DFT results

Within r²SCAN+rVV10, the reaction B2H6(g) → BH3* + BH3(g) (dissociative adsorption) at the two atoms of one dimer (bare Ge and bare Ge) on otherwise H-covered Si(001)-2×1, with its top two layers of Ge (2.36 nm² surface cell) (remark: the saddle covers only part of the step) is found to have a zero-point correction to the activation barrier (from the adsorbed state) of -0.08 eV and a zero-point correction to the transition-state energy (relative to the separated reactants) of -0.06 eV. The etch step (*Ge)2SiCl2 + HCl(g) → (*Ge)SiCl3 + *GeH (HCl breaking the Si-Ge back bond; once the site has reacted with 1 Cl2; Ge in place of two of the site's Si neighbours) on Si(100)-(2×1) slab fully Cl-capped at the dimers, one Cl per dimer atom (1.18 nm² surface cell) was studied in r²SCAN+rVV10 (remark: includes the strain of a crowded layer), where its zero-point correction to the activation barrier (from the adsorbed state) equals -0.07 eV, its zero-point correction to the transition-state energy (relative to the separated reactants) equals -0.05 eV, its zero-point correction to the adsorption energy before reaction equals 0.02 eV and its zero-point correction to the reaction energy (from the separated reactants to the product) equals 0.06 eV. Within r²SCAN+rVV10, the etch step (*O)SiF3 + MeOH(g) → *OH + SiF3(OCH3)(g) (MeOH breaking the last Si-O back bond; once the site has reacted with 2 HF) on α-cristobalite SiO2(101) with 4.9 single silanols per nm² (1.63 nm² cell) (remark: the saddle covers only a later part of the step) is found to have a zero-point correction to the activation barrier (from the adsorbed state) of -0.08 eV and a zero-point correction to the transition-state energy (relative to the separated reactants) of -0.03 eV.